Simulation summary

Task: estimate the r²SCAN+DMFT on the frontier bands at 600 K with U = 2.3 eV and J = 0.28 eV result for Ru2SrO6 (P-31m) (u: 2.3, j: 0.28, bands: r2scan, kelvin: 600).
Answer: single-axis instantaneous local moment (frontier-band DMFT) 2.85 μB